First-principles data

formula; space group; system; experiment; method; remark; ΔEf [eV per atom]
ordered InSe0.25S0.75; #6; -; -; PBEsol; -; -0.52
BaCuInH6; F-43m; -; -; PBE; -; -0.10
ordered Hg0.5Zn0.5S; #160; -; -; LAK; doubtful: it includes the strain energy of another functional's geometry; -0.54
ReMoS4; #8; sheet, 1L; -; vdW-DF-cx; -; -0.71
TiSe; #194; -; TiSe (phase not stated): formation enthalpy = -222 kJ/mol (298.15 K, provisional value, uncertainty 42 kJ/mol, phase homogeneity range uncertain, calorimetry); optB88-vdW; doubtful: it includes the strain energy of another functional's geometry; -1.10
β-Y2Si2O7; #12; -; -; PBE; -; -3.26
Pb6SSe2Te3; C2/m; -; -; PET-OMat-S (machine-learned potential); -; -0.48
YRe2SiC; Cmcm; -; -; PBE; -; -0.49
Mo2W2SeSTe6; #8; -; -; PET-OMat-S (machine-learned potential); doubtful: it includes the strain energy of another functional's geometry; -0.28
L12 TiZn3; Pm-3m; -; -; PET-OMat-S (machine-learned potential); -; -0.21
ordered In0.5Ga0.5Sb; #8; -; -; PET-OMAD-S (machine-learned potential); -; -0.08
Sn2HfS5Se; #8; -; -; r²SCAN+D3(BJ); -; -0.94
HfLi2F6; #162; -; -; r²SCAN; doubtful: it includes the strain energy of another functional's geometry; -3.69
SnGeSi2O8; #6; -; -; MACE-MPA-0 (machine-learned potential); -; -2.20
ordered Mg0.5Zn0.5O; #160; -; -; PBEsol; -; -2.09
B2CTe; #156; -; -; vdW-DF2; doubtful: it includes the strain energy of another functional's geometry; 0.85
In2BPSb2; #156; -; -; PET-OMat-S (machine-learned potential); -; 0.21
corundum-type Ga2O3; -; -; Ga2O3 (C2/m): formation enthalpy = -259.9 kcal/mol (298 K); LDA; doubtful: it includes the strain energy of another functional's geometry; -2.19
GeSb2SeTe3; #160; sheet, 1L; -; rev-vdW-DF2; -; -0.09
Co2PdPtSi2Ge2; #6; -; -; PBE; -; -0.45
ordered SnSe0.75S1.25; #8; -; -; PBE; doubtful: it includes the strain energy of another functional's geometry; -0.29
C11b NbSi2; -; -; NbSi2 (P6222): formation enthalpy = -138 kJ/mol (298 K); r²SCAN; -; -0.42
HfZrB4; Immm; -; -; PBE; -; -1.02
ordered Ga0.25Al0.75Sb; #6; -; -; PBEsol; -; -0.10
Th2S3-type Ti2O3; -; -; Ti2O3 (β, R-3c): formation enthalpy = -1520.9 kJ/mol (298 K); MACE-MPA-0 (machine-learned potential); -; -2.95
Sn2GeSeTe2; #8; -; -; PBE; -; -0.26
1T-TiTe2; -; -; formation enthalpy = -50.9 kcal/mol; r²SCAN+D3(BJ)-ATM; -; -0.83
Al5In2AsSb3P3; #8; -; -; LDA; doubtful: it includes the strain energy of another functional's geometry; -0.31
ScAlO3; C2/m; -; -; MACE-MPA-0 (machine-learned potential); -; -3.34
CaTiN2; I-42d; -; -; TPSS; doubtful: it includes the strain energy of another functional's geometry; -1.35
Ga2InAl3P2Sb4; #5; -; -; r²SCAN; -; -0.32
TaSbNbVO10; #6; -; -; PBE; -; -2.08